Relaxed structures from a DFT study of an N vacancy near the interface of amorphous Al2O3 on amorphous Si3N4

They can include metastable forms and reference structures, such as a clean host or a free molecule. Learned potentials proposed many of the starting structures, and made any amorphous part.

A periodic cell (Al52N71O78Si54, net moment 1 μB), relaxed in r2SCAN:
255
Lattice="11 0 0 0 11 0 0 0 22.616" pbc="T T T"
Si 0.865 6.205 0.088
Si 5.824 1.138 0.226
N 6.607 2.676 0.203
O 0.156 4.755 0.291
N 4.527 4.852 0.275
N 10.738 1.936 0.408
O 0.082 7.529 0.532
N 0.11 10.243 0.457
Si 10.145 8.883 0.725
N 2.284 3.259 0.8
Si 5.996 4.183 0.756
Al 1.975 9.896 0.809
Al 8.802 2.375 0.949
O 2.269 6.067 1.039
O 8.605 0.579 1.094
Si 3.168 1.759 1.078
Si 3.428 7.54 1.198
N 1.962 0.635 1.349
Si 3.187 4.618 1.275
N 6.917 9.165 1.377
Si 0.293 0.673 1.519
N 8.761 6.048 1.65
N 6.059 0.597 1.816
Si 7.493 10.728 1.979
N 2.405 8.646 2.081
N 6.419 4.67 2.33
N 4.707 7.023 2.281
N 9.521 8.985 2.272
N 4.043 1.921 2.546
Si 5.858 8.369 2.489
Si 8.639 7.502 2.615
N 8.829 3.171 2.668
Si 8.137 4.748 2.658
Si 4.864 0.411 3.05
N 3.636 4.554 2.962
Si 5.09 5.512 3.133
N 4.802 9.587 3.098
N 10.918 0.337 3.152
N 7.074 7.498 3.336
Si 3.16 9.282 3.473
Si 9.699 10.137 3.589
N 8.091 10.792 3.627
Si 3.361 2.976 3.714
N 2.861 10.972 3.894
N 1.681 2.534 3.965
N 9.457 7.216 4.048
Si 1.336 0.861 4.051
N 0.366 4.957 4.111
Si 8.852 3.113 4.426
N 8.412 4.978 4.439
N 5.602 0.728 4.545
Si 10.143 5.835 4.688
Si 7.222 6.456 4.702
N 5.669 5.679 4.764
Si 7.21 0.447 4.961
Si 0.704 3.596 4.97
N 2.739 8.822 5.132
N 10.045 9.511 5.16
N 7.674 2.204 5.278
N 4.023 2.824 5.338
N 10.23 2.817 5.484
Si 9.326 7.987 5.591
Si 2.726 10.522 5.595
N 1.17 0.267 5.68
Si 4.895 1.418 5.894
N 7.623 7.484 5.995
N 10.251 6.693 6.212
N 7.201 10.323 6.332
Si 5.187 5.554 6.404
Si 10.884 10.436 6.352
N 1.489 3.748 6.51
Si 2.941 7.854 6.491
N 3.818 0.309 6.619
Si 3.162 3.465 6.691
N 4.625 7.265 6.711
Si 7.18 2.93 6.794
N 9.736 0.523 7.032
N 3.778 4.98 7.051
Si 7.176 8.681 7.083
N 6.049 1.67 7.18
Si 10.036 2.186 7.162
N 6.278 4.408 7.24
N 1.837 6.751 7.244
Si 8.361 10.709 7.532
Si 0.157 6.514 7.578
N 0.448 9.445 7.625
N 8.784 9.012 7.665
N 8.624 2.905 7.809
N 3.19 9.001 7.844
N 3.491 2.546 8.122
Si 0.87 3.937 8.14
Si 3.528 0.854 8.22
Si 4.555 8.014 8.241
Si 2.927 5.853 8.253
N 0.253 2.389 8.468
N 10.684 5.081 8.478
N 6.182 8.441 8.56
Si 10.159 8.876 8.618
Si 1.827 9.667 8.636
N 2.05 0.336 8.822
Si 6.266 1.141 8.822
N 7.614 0.066 9.037
Si 6.04 4.094 9.025
N 10.668 7.38 8.973
N 2.144 4.609 9.076
N 4.772 0.503 9.373
N 3.817 6.898 9.393
Si 8.298 3.275 9.471
N 6.708 2.58 9.569
Si 3.263 3.443 9.598
N 7.512 4.848 9.56
Si 1.184 1.548 9.681
N 4.67 4.326 10.003
Si 10.581 6.048 9.959
N 9.916 9.806 9.974
Si 6.193 8.458 10.296
N 1.605 9.16 10.269
Si 8.385 10.351 10.427
N 2.337 2.462 10.633
Al 3.067 8.135 10.71
N 9.358 3.102 10.814
O 6.293 6.766 10.85
N 4.701 9.121 10.847
Si 7.665 5.762 10.893
O 9.215 6.212 10.936
Si 4.584 10.867 10.942
N 0.274 0.848 10.972
Al 4.561 5.823 11.049
Si 0.301 10.06 10.957
O 0.722 5.932 11.069
N 7.481 9.065 11.195
Si 9.842 1.621 11.556
N 8.643 0.469 11.651
O 3.25 0.114 11.923
O 3.431 6.922 11.961
N 5.677 0.449 12.121
Al 2.656 1.768 12.313
Al 9.229 4.021 12.427
O 7.654 4.975 12.418
O 10.994 9.605 12.432
O 4.947 5.188 12.803
Al 0.95 5.808 12.769
Al 7.356 0.307 12.876
Al 7.303 8.459 12.968
O 3.996 2.777 13.072
O 9.831 2.335 13.178
O 10.568 4.725 13.268
Al 5.355 1.768 13.439
O 1.994 4.451 13.359
Al 4.737 10.249 13.392
O 6.158 7.246 13.485
Al 4.288 7.261 13.507
O 1.439 1.704 13.715
O 1.158 7.205 13.703
Al 9.949 9.701 13.732
Al 6.489 5.487 13.795
O 8.882 8.253 13.791
O 7.095 1.771 13.923
Al 0.63 3.364 13.915
Al 3.689 4.401 13.948
O 3.922 8.876 13.936
O 6.618 9.848 13.874
O 8.752 10.892 14.238
O 4.47 0.6 14.48
Al 8.81 1.691 14.829
O 3.83 6.17 14.828
O 0.288 9.843 14.908
O 7.888 5.929 15.02
Al 0.912 8.186 15.034
Al 1.01 0.522 15.05
O 5.957 4.234 15.096
Al 8.819 7.387 15.378
O 8.768 3.4 15.466
Al 7.47 10.241 15.54
O 3.395 3.653 15.648
O 10.507 1.236 15.707
O 0.565 3.558 15.694
O 10.532 7.373 15.938
O 2.346 0.107 16.114
Al 7.471 4.527 16.13
Al 4.267 0.234 16.204
O 2.215 8.259 16.222
Al 3.12 6.739 16.316
O 8.103 8.739 16.317
O 8.168 0.839 16.428
O 6.028 10.679 16.396
Al 4.971 3.426 16.484
Al 10.07 3.555 16.641
O 1.758 5.663 16.624
Al 1.996 3.912 16.695
O 4.871 1.734 16.902
Al 0.161 6.268 17.162
Al 9.891 0.787 17.349
Al 6.606 1.274 17.292
O 6.822 3.172 17.329
O 9.779 5.168 17.336
Al 2.336 9.705 17.28
O 6.815 5.659 17.423
O 3.982 10.117 17.641
O 4.138 6.833 17.74
O 9.583 2.47 17.949
O 4.56 4.125 18.049
Al 5.879 6.956 18.096
O 9.505 10.184 18.095
Al 8.172 8.935 18.213
O 1.501 3.396 18.319
O 6.351 8.604 18.283
O 0.454 0.788 18.365
O 1.279 9.258 18.569
Al 6.303 4.39 18.724
Al 5.378 10.054 18.733
O 0.692 6.431 18.813
O 8.928 7.435 18.831
O 6.678 0.348 18.851
Al 9.236 5.748 19.345
Al 10.942 10.277 19.293
Al 1.478 1.878 19.416
Al 9.194 3.136 19.501
Al 3.791 6.283 19.517
Al 4.024 3.341 19.59
O 7.933 4.464 19.56
O 3.268 1.752 19.685
O 5.618 6.066 19.665
O 10.361 4.419 19.767
Al 1.228 7.822 19.807
Al 1.127 4.766 19.863
O 2.97 4.786 19.92
O 3.009 7.781 20.015
O 5.698 3.421 20.169
O 7.919 9.401 20.167
Al 7.869 0.276 20.313
O 4.518 10.075 20.269
O 8.106 2.072 20.356
O 10.835 8.767 20.41
O 9.756 0.223 20.478
Al 9.189 8.152 20.609
O 1.379 0.512 20.699
O 1.077 3.143 20.93
Al 3.325 0.305 20.979
O 1.165 6.279 21.134
O 9.129 6.417 21.08
Al 7.212 3.402 21.199
Al 4.007 8.579 21.353
O 5.81 8.023 21.648
Al 10.918 0.508 21.706
Al 5.355 6.226 21.698
O 6.731 0.065 21.803
O 2.808 9.769 21.925
O 6.845 5.215 22.169
Al 7.05 9.225 22.159
O 8.809 3.73 22.272
O 8.88 8.719 22.306
N 4.173 1.209 22.409
Al 8.698 5.48 22.514
Si 0.798 3.256 22.57

A periodic cell (Al52N71O78Si54, charge -1), relaxed in r2SCAN:
255
Lattice="11 0 0 0 11 0 0 0 22.616" pbc="T T T"
Si 0.881 3.295 0.007
Si 5.87 1.117 0.228
N 6.657 2.655 0.221
N 4.516 4.794 0.268
N 10.786 1.964 0.433
N 0.111 10.272 0.449
O 0.505 4.801 0.46
O 0.191 7.66 0.522
Si 10.144 8.91 0.7
N 2.371 3.212 0.828
Si 5.992 4.163 0.757
Al 1.963 9.792 0.799
Al 8.831 2.406 0.92
O 8.626 0.587 1.09
Si 3.213 1.72 1.096
N 2.014 0.564 1.342
Si 3.14 4.714 1.329
Si 3.255 7.078 1.437
N 6.936 9.109 1.42
Si 0.346 0.674 1.517
N 8.67 6.077 1.64
N 6.102 0.549 1.81
N 2.457 8.514 2.048
Si 7.548 10.7 1.983
N 6.424 4.608 2.349
N 9.493 9.014 2.25
N 4.736 6.961 2.387
Si 5.856 8.321 2.536
N 4.076 1.844 2.577
Si 8.142 4.757 2.627
Si 8.623 7.509 2.604
N 8.854 3.181 2.658
Si 4.916 0.363 3.042
N 3.684 4.475 3.028
N 10.94 0.325 3.149
N 4.808 9.559 3.101
Si 5.119 5.428 3.184
N 7.095 7.514 3.41
Si 3.172 9.218 3.443
Si 9.721 10.134 3.58
N 8.122 10.797 3.638
Si 3.397 2.917 3.725
N 2.833 10.896 3.886
N 1.71 2.486 3.983
N 9.532 7.212 3.996
Si 1.349 0.819 4.058
N 0.406 4.921 4.109
Si 8.865 3.118 4.412
N 8.445 4.979 4.431
N 5.626 0.682 4.554
Si 10.18 5.815 4.646
Si 7.244 6.422 4.727
N 5.717 5.618 4.807
Si 7.237 0.434 4.966
Si 0.728 3.559 4.966
N 2.752 8.764 5.123
N 10.056 9.499 5.16
N 7.685 2.204 5.278
N 4.046 2.772 5.36
N 10.242 2.8 5.484
Si 9.373 7.952 5.535
Si 2.731 10.467 5.582
N 1.184 0.236 5.698
Si 4.911 1.368 5.898
N 7.684 7.449 6.016
N 10.295 6.674 6.181
N 7.227 10.303 6.337
Si 5.205 5.517 6.426
Si 10.892 10.415 6.36
N 1.508 3.715 6.514
Si 2.955 7.812 6.489
N 3.827 0.259 6.617
Si 3.18 3.428 6.694
N 4.639 7.228 6.717
Si 7.189 2.909 6.798
N 9.748 0.506 7.043
N 3.792 4.945 7.063
Si 7.217 8.659 7.081
N 6.064 1.64 7.186
Si 10.044 2.17 7.157
N 6.29 4.379 7.271
N 1.851 6.719 7.254
Si 8.371 10.696 7.548
Si 0.166 6.492 7.567
N 0.454 9.422 7.634
N 8.783 9.012 7.716
N 8.632 2.885 7.818
N 3.196 8.966 7.848
N 3.499 2.514 8.13
Si 0.884 3.913 8.136
Si 3.534 0.82 8.211
Si 4.57 7.987 8.237
Si 2.94 5.823 8.259
N 0.261 2.369 8.474
N 10.696 5.058 8.47
N 6.193 8.422 8.557
Si 10.167 8.858 8.63
Si 1.835 9.639 8.637
N 2.059 0.308 8.829
Si 6.275 1.123 8.827
Si 6.047 4.069 9.044
N 10.67 7.355 8.965
N 7.626 0.063 9.054
N 2.152 4.583 9.084
N 4.779 0.478 9.367
N 3.834 6.872 9.398
Si 8.305 3.255 9.478
N 6.715 2.558 9.584
Si 3.271 3.415 9.602
N 7.514 4.825 9.587
Si 1.192 1.526 9.681
N 4.674 4.3 10.016
Si 10.59 6.024 9.951
N 9.933 9.788 9.989
Si 6.202 8.448 10.29
N 1.614 9.138 10.276
Si 8.399 10.338 10.433
N 2.344 2.437 10.638
Al 3.081 8.115 10.701
N 9.364 3.09 10.822
Si 7.672 5.755 10.909
O 9.228 6.186 10.938
O 6.302 6.757 10.854
N 4.71 9.111 10.854
Si 4.589 10.858 10.937
N 0.284 0.834 10.983
Si 0.314 10.043 10.969
Al 4.575 5.802 11.056
O 0.73 5.917 11.066
N 7.485 9.059 11.195
Si 9.854 1.613 11.564
N 8.659 0.454 11.663
O 3.26 0.098 11.938
O 3.444 6.908 11.957
N 5.676 0.467 12.109
Al 2.647 1.756 12.322
Al 9.229 4.026 12.426
O 10.994 9.591 12.442
O 7.662 4.994 12.45
O 4.966 5.161 12.804
Al 0.942 5.817 12.771
Al 7.35 0.331 12.872
Al 7.289 8.477 12.971
O 3.976 2.782 13.081
O 9.834 2.347 13.186
O 10.556 4.741 13.271
Al 5.343 1.781 13.428
O 1.978 4.452 13.352
Al 4.716 10.268 13.377
Al 4.282 7.289 13.495
O 6.143 7.26 13.479
O 1.427 1.706 13.715
O 1.168 7.226 13.683
Al 9.928 9.729 13.725
Al 6.475 5.506 13.825
O 8.867 8.273 13.788
O 7.081 1.803 13.91
Al 0.612 3.368 13.91
Al 3.671 4.416 13.943
O 3.908 8.895 13.929
O 6.605 9.873 13.865
O 8.736 10.927 14.239
O 4.46 0.614 14.471
Al 8.794 1.724 14.847
O 3.81 6.181 14.783
O 0.27 9.873 14.896
Al 0.892 8.211 15.009
Al 0.988 0.542 15.064
O 7.835 5.987 15.093
O 5.935 4.299 15.162
Al 8.806 7.433 15.395
O 8.734 3.433 15.484
Al 7.456 10.291 15.529
O 10.485 1.258 15.715
O 0.529 3.542 15.681
O 3.366 3.69 15.66
O 10.52 7.415 15.909
O 2.328 0.129 16.118
Al 4.244 0.251 16.195
Al 7.455 4.578 16.19
Al 3.065 6.751 16.249
O 2.193 8.289 16.202
O 8.086 8.803 16.285
O 8.145 0.89 16.425
O 6.014 10.708 16.392
Al 4.922 3.454 16.509
O 1.683 5.683 16.486
Al 10.05 3.59 16.652
Al 1.939 3.946 16.68
O 4.841 1.756 16.891
Al 0.126 6.337 17.181
Al 6.582 1.292 17.283
O 6.783 3.181 17.322
O 9.734 5.215 17.28
Al 2.325 9.719 17.285
Al 9.901 0.847 17.373
O 6.808 5.674 17.622
O 3.984 10.105 17.6
O 4.11 6.795 17.661
O 9.588 2.526 17.991
O 9.54 10.231 18.035
O 4.53 4.138 18.106
Al 8.206 8.965 18.154
O 1.454 3.45 18.309
Al 5.8 6.953 18.277
O 6.339 8.588 18.279
O 0.462 0.832 18.387
O 9.113 7.484 18.586
O 1.305 9.294 18.603
Al 6.279 4.259 18.739
O 0.969 6.455 18.706
Al 5.39 10.073 18.689
O 6.661 0.385 18.838
Al 8.967 5.805 19.21
Al 3.568 6.25 19.314
Al 10.934 10.289 19.281
Al 1.459 1.933 19.443
O 7.872 4.376 19.548
Al 9.24 3.182 19.587
O 3.243 1.81 19.717
Al 3.989 3.389 19.695
O 10.267 4.625 19.718
Al 1.049 4.847 19.886
O 5.283 6.178 19.87
Al 1.221 7.815 19.852
O 2.902 4.797 19.999
O 3.026 7.757 20.004
O 7.978 9.446 19.999
O 5.677 3.402 20.209
O 4.484 10.135 20.199
Al 7.89 0.278 20.296
O 8.129 2.065 20.377
O 10.795 8.758 20.368
O 9.787 0.237 20.474
Al 9.128 8.186 20.536
O 1.406 0.554 20.732
O 8.436 6.576 20.758
O 0.962 3.195 20.919
Al 3.311 0.335 21.003
O 0.985 6.327 21.075
Al 7.227 3.413 21.223
Al 4.032 8.663 21.237
O 5.813 8.094 21.573
Al 10.933 0.549 21.718
O 6.765 0.019 21.794
Al 5.269 6.284 21.857
O 2.853 9.759 21.94
O 8.827 3.787 22.215
O 6.796 5.215 22.198
Al 7.032 9.199 22.223
O 8.867 8.755 22.257
N 4.224 1.188 22.414
Al 8.673 5.634 22.369
Si 10.946 6.192 22.367
O 3.756 7.305 22.466

A periodic cell (Al52N71O78Si54, net moment 1 μB), relaxed in r2SCAN:
255
Lattice="11 0 0 0 11 0 0 0 22.616" pbc="T T T"
Si 0.814 3.389 0.016
Al 5.177 6.513 0.007
N 6.582 2.701 0.145
Al 8.483 5.491 0.05
Si 5.785 1.172 0.202
O 0.133 4.873 0.313
N 10.741 2.017 0.421
N 4.445 4.798 0.414
N 0.086 10.311 0.444
O 0.111 7.638 0.484
Si 10.128 8.952 0.733
Si 5.946 4.149 0.782
Al 1.957 9.88 0.793
Al 8.818 2.402 0.954
N 2.215 3.34 0.978
O 8.593 0.605 1.075
Si 3.137 1.83 1.109
N 1.974 0.639 1.35
N 6.918 9.204 1.359
Si 0.303 0.717 1.51
Si 3.077 4.764 1.462
Si 3.086 7.146 1.479
N 6.041 0.63 1.797
N 8.75 6.046 1.764
Si 7.479 10.768 1.962
N 4.808 6.975 2.103
N 2.355 8.581 2.1
N 9.562 8.955 2.312
N 6.432 4.585 2.379
Si 5.836 8.417 2.45
N 4.037 1.944 2.572
N 8.853 3.146 2.692
Si 8.143 4.71 2.732
Si 8.604 7.533 2.656
Si 4.85 0.432 3.036
N 4.749 9.598 3.038
N 3.664 4.577 3.127
N 10.915 0.358 3.151
Si 5.154 5.463 3.18
N 7.024 7.589 3.344
Si 3.125 9.297 3.461
Si 9.703 10.148 3.597
N 8.09 10.8 3.611
Si 3.379 2.982 3.766
N 2.837 10.977 3.89
N 1.69 2.553 4
Si 1.323 0.884 4.062
N 0.358 5.008 4.176
N 9.241 7.181 4.175
N 5.597 0.696 4.544
Si 8.877 3.081 4.45
N 8.434 4.913 4.502
Si 7.299 6.543 4.697
N 5.736 5.732 4.775
Si 10.093 5.831 4.754
Si 7.212 0.438 4.954
Si 0.716 3.623 4.994
N 2.745 8.822 5.127
N 10.045 9.508 5.163
N 7.691 2.17 5.29
N 4.045 2.795 5.374
N 10.258 2.807 5.504
Si 2.725 10.524 5.593
N 1.173 0.272 5.689
Si 9.274 8.033 5.715
Si 4.906 1.39 5.906
N 7.577 7.494 6.07
N 10.243 6.727 6.248
N 7.21 10.327 6.337
Si 5.227 5.563 6.402
Si 10.893 10.433 6.352
N 1.514 3.753 6.529
Si 2.952 7.853 6.489
N 3.824 0.286 6.629
Si 3.187 3.461 6.709
N 4.636 7.272 6.718
Si 7.192 2.912 6.798
N 9.755 0.52 7.044
N 3.812 4.98 7.047
Si 7.14 8.707 7.117
N 6.058 1.651 7.19
Si 10.055 2.182 7.175
N 6.295 4.389 7.24
N 1.853 6.742 7.238
Si 8.377 10.713 7.53
Si 0.179 6.518 7.59
N 8.806 9 7.634
N 0.455 9.44 7.625
N 8.635 2.888 7.818
N 3.189 8.995 7.849
N 3.502 2.535 8.136
Si 0.886 3.938 8.15
Si 3.534 0.843 8.228
Si 2.949 5.845 8.244
Si 4.555 8.014 8.247
N 0.265 2.39 8.48
N 10.697 5.081 8.48
N 6.17 8.466 8.586
Si 10.171 8.87 8.621
Si 1.831 9.663 8.64
N 2.054 0.33 8.828
Si 6.273 1.124 8.829
N 7.624 0.046 9.04
Si 6.05 4.075 9.021
N 10.696 7.382 8.986
N 2.163 4.609 9.079
N 4.778 0.483 9.382
N 3.829 6.892 9.392
Si 8.305 3.26 9.477
N 6.716 2.562 9.576
Si 3.271 3.434 9.606
N 7.52 4.832 9.56
Si 1.189 1.542 9.688
N 4.681 4.313 9.994
Si 10.586 6.045 9.962
N 9.914 9.795 9.975
Si 6.185 8.453 10.316
N 1.609 9.154 10.271
Si 8.386 10.34 10.438
N 2.337 2.458 10.64
Al 3.065 8.12 10.706
N 9.361 3.086 10.822
O 6.3 6.758 10.839
Si 7.673 5.755 10.886
O 9.215 6.224 10.922
N 4.696 9.109 10.876
N 0.275 0.834 10.976
Al 4.573 5.805 11.037
Si 0.303 10.047 10.96
Si 4.584 10.856 10.955
O 0.723 5.914 11.072
N 7.477 9.062 11.207
Si 9.846 1.608 11.566
N 8.652 0.447 11.673
O 3.25 0.107 11.933
O 3.433 6.899 11.944
N 5.68 0.436 12.132
Al 2.65 1.759 12.318
Al 9.23 4.005 12.435
O 7.666 4.969 12.409
O 10.99 9.579 12.43
O 4.973 5.15 12.763
Al 0.953 5.794 12.77
Al 7.354 0.299 12.896
Al 7.297 8.459 12.975
O 3.996 2.762 13.058
O 9.832 2.325 13.185
O 1.991 4.431 13.346
O 10.564 4.72 13.274
Al 5.355 1.764 13.44
Al 4.736 10.243 13.406
O 6.156 7.235 13.467
Al 4.299 7.268 13.466
O 1.429 1.694 13.713
O 1.165 7.2 13.694
Al 9.929 9.716 13.715
Al 6.489 5.472 13.775
O 8.876 8.258 13.788
O 7.093 1.772 13.93
Al 0.626 3.355 13.914
Al 3.696 4.387 13.921
O 3.92 8.865 13.943
O 6.611 9.836 13.899
O 8.734 10.887 14.259
O 4.478 0.599 14.489
O 3.828 6.146 14.736
Al 8.798 1.678 14.849
O 0.259 9.86 14.898
O 7.892 5.91 14.992
Al 0.881 8.205 14.998
Al 0.99 0.534 15.06
O 5.952 4.244 15.093
Al 8.812 7.37 15.357
O 8.77 3.382 15.482
O 3.411 3.622 15.622
Al 7.463 10.218 15.581
O 10.484 1.241 15.728
O 0.567 3.529 15.693
O 10.524 7.359 15.911
O 2.337 0.117 16.1
Al 7.468 4.506 16.113
Al 4.259 0.245 16.21
Al 3.103 6.763 16.182
O 2.17 8.269 16.195
O 8.097 8.69 16.341
O 6.023 10.681 16.428
O 8.161 0.825 16.452
Al 4.973 3.426 16.497
O 1.786 5.634 16.482
Al 10.083 3.478 16.66
Al 2.016 3.89 16.671
O 4.863 1.734 16.934
Al 0.232 6.243 17.076
Al 6.611 1.3 17.322
O 6.789 3.199 17.326
O 9.806 5.159 17.286
Al 2.319 9.715 17.263
Al 9.872 0.755 17.377
O 6.955 5.679 17.437
O 4.188 6.853 17.532
O 3.971 10.095 17.602
O 9.569 2.454 17.989
O 4.519 4.165 18.033
Al 5.907 6.965 18.014
O 9.495 10.114 18.109
O 0.456 0.707 18.324
O 1.467 3.428 18.304
O 6.352 8.611 18.266
Al 8.165 8.877 18.266
O 1.338 9.252 18.603
O 0.856 6.433 18.674
Al 5.377 10.072 18.677
Al 6.279 4.457 18.777
O 6.687 0.348 18.862
Al 9.123 5.544 18.988
O 8.861 7.315 19.003
Al 3.817 6.216 19.238
Al 10.952 10.229 19.311
Al 1.361 1.895 19.435
O 5.552 6.093 19.519
Al 3.993 3.349 19.601
O 3.189 1.784 19.677
Al 9.618 2.872 19.734
O 7.868 4.506 19.678
O 10.356 4.521 19.744
Al 1.303 7.785 19.748
Al 1.161 4.801 19.828
O 2.995 4.835 19.904
O 3.124 7.686 19.928
O 5.676 3.385 20.14
O 7.869 9.341 20.196
O 4.482 10.126 20.206
Al 7.861 0.256 20.318
O 8.169 2.034 20.382
O 10.851 8.682 20.365
O 9.719 0.076 20.501
O 1.356 0.518 20.711
Al 9.205 8.134 20.653
Al 3.283 0.358 20.977
O 1.19 3.327 21.027
O 1.109 6.328 21.023
Al 7.232 3.36 21.1
Al 3.986 8.641 21.215
O 9.482 6.434 21.511
Al 10.867 0.628 21.67
O 5.704 8.066 21.736
O 6.684 0.078 21.784
O 2.84 9.782 21.934
Al 7.007 9.255 22.132
Si 0.035 6.308 22.193
O 8.731 3.794 22.307
O 8.855 8.764 22.317
N 4.128 1.279 22.41
O 6.716 5.439 22.401
O 3.523 7.348 22.505
